Calculated properties

Q: What does DFT-PBEsol give for the neutral Zr vacancy (VZr) in C15b Cu5Zr (24-atom supercell, Zr-rich conditions)?
A: The defect formation energy is 3.3 eV.

Q: What does r2SCAN+rVV10 give for an atomically thin sheet of I-Cu2S4W (1 monolayer)?
A: The conduction band minimum below the vacuum level is 4.1 eV.

Task: estimate the HSEsol result for Al3Ga2InN6 in Pm.
Answer: theoretical maximum gap around the Fermi energy 3.081 eV and theoretical E_gap (HOMO-LUMO) 3.081 eV

Task: estimate the RPBE result for the (111) surface of antifluorite Mg2Sn in Fm-3m (15.6 Å film) (remark: doubtful: it includes the strain energy of another functional's geometry).
Answer: specific surface energy 0.4 J m-2

Q: What does DFT (LDA) give for V substituting for Ge (site 2 of 3) in Ge3Si3N8 in Cc (1 in 6) (remark: doubtful)?
A: The total spin moment per cell is 1 Bohr magnetons.

Task: estimate the DFT-PBEsol result for the neutral C vacancy (VC) (next to 6 Ta) in C3HfTa2 in P-3m1 (calculated in a cell of 24 atoms).
Answer: mean outward displacement of first-shell atoms from the defect site 0.052 Å and largest host-atom relaxation distance 0.052 Å

Q: What does revTPSS give for ordered PbS0.5Se0.25Te0.25 in C2/m (remark: doubtful)?
A: The effective mass of electrons is 0.14 mₑ.

Task: estimate the PBE+D3(BJ) result for ordered W0.75Mo0.25Te0.75Se1.25 in Pm.
Answer: average DOS within approximately ±0.4 eV of the Fermi level 0.278 states/eV per atom and excess enthalpy over a mechanical mixture of Pm W3MoTe8 and Pm W3MoSe8 -8.515 meV/atom

Q: What does PET-MAD-S 1.6 (machine-learned potential) give for W2MoS3O6 in Cmmm?
A: The K_0 is 125 GPa.

Q: What does DFT-PBEsol give for the Al2Ga2Sr (010) surface in Imm2 (8.9 Å thick film)?
A: The theoretical energy gap is 0.0 eV.

Q: What does PW91 give for the neutral Hf vacancy (VHf) in HfMgO3 in R3c (calculated in a cell of 40 atoms)?
A: The total spin moment per cell is 4 Bohr magnetons and the maximum atom-resolved spin moment is 0.697 Bohr magnetons.

Task: estimate the SevenNet-0+D3(BJ) (machine-learned potential) result for ordered In0.8Ga0.2As0.4Sb0.6 in Cm (remark: without LO-TO splitting).
Answer: top zone-centre optical mode 213 cm⁻¹

Q: What does DFT (LDA) give for an atomically thin sheet of ordered W0.5Mo0.5Te2 in Pmma (2 ML)?
A: The conduction band minimum below the vacuum level is 4.0 eV.

Task: estimate the SevenNet-0 (machine-learned potential) result for Ga substituting for Mg (site 1 of 2) in CaMg3H8 in Immm (1 in 6).
Answer: substitution energy E_sub 1.5 eV

Task: estimate the DFT-r2SCAN result for the Ge2NiPd (100) surface in Pmn21 (5.3 Å thick film).
Answer: work function φ 4.4 eV

Q: What does PBE0@PBE give for an atomically thin sheet of ordered W0.5Mo0.5SSe in Pm (1 monolayer)?
A: The conduction band minimum below the vacuum level is 3.1 eV.

Q: What does DFT-PBE give for Li7Mg in P-6m2?
A: The average DOS within approximately ±0.4 eV of the Fermi level is 0.451 states/eV per atom.

Task: estimate the DFT-PBEsol result for Cu2O8SSe in Amm2.
Answer: magnetic moment per atom 0.2 Bohr magnetons per atom

Q: What does DFT-PBE give for F incorporated on the O sublattice (FO) (site 5 of 6) in CdMg2O6Zn3 in P3m1 (1 in every 18 substituted)?
A: The unit-cell edge length a is 3.331 Å, the lattice parameter c is 16.31 Å, the average of the 4 shortest interatomic distances from the doping site is 2.279 Å and the relative change in mean atomic volume is 0.563 %.

Task: estimate the SevenNet-l3i5 (machine-learned potential) result for C2HfSi in R3m.
Answer: formation energy 0.0 eV/atom

Experiment gives bulk In0.5Ga0.5P (CuPt-ordered, R3m) a band gap of 1.85 eV (298 K, ordered alloy, smallest gap observed).
Q: What does HSE06@PBE give for the CuPt-ordered In0.5Ga0.5P (11-20) surface (8.0 Å thick film)?
A: The theoretical energy gap is 2.0 eV.

Task: estimate the DFT-PBE result for La3O14YZr4 in R-3m.
Answer: atomic volume 14 Å3/atom

Q: What does PBE+D3(BJ) give for the ordered Mg0.25Zn0.75O (010) surface in Cm (8.1 Å thick film)?
A: The conduction band minimum below the vacuum level is 4.2 eV.

Task: estimate the DFT-PBEsol result for the (11-20) surface of CsRb3IrCuC4 in P3m1 (10.9 Å film).
Answer: specific surface energy 0.3 J m-2